We ran r²SCAN on Al10Si2O19 [Cmc21] and found that its mean Al Bader volume is 3.4 Å^3, its mean Si Bader volume is 2.8 Å^3 and its mean O Bader volume is 15.1 Å^3. We ran r²SCAN on NiAs-type PtSn [P63/mmc] and found that its average Bader charge of Pt is -0.92 e and its average Bader charge of Sn is 0.92 e. We ran r2SCAN+rVV10 on InHgAgBr4 [C2/m, No. 12] and found that its mean Ag Bader volume is 22.2 Å^3, its mean Hg Bader volume is 30.8 Å^3, its mean In Bader volume is 18.8 Å^3 and its mean Br Bader volume is 36.1 Å^3. When η-carbide Fe3W3C is calculated with r²SCAN (remark: metallic, and in good metals electrons carry most of the heat), the Pugh's ratio B/G is 1.92, the longitudinal speed of sound is 5.56 km s⁻¹, the shear-wave speed c_s is 3.08 km s⁻¹, the mean sound speed is 3.44 km s⁻¹, the characteristic Debye temperature Θ is 441 K and the glass limit of κ_lat is 1.2 W/m·K.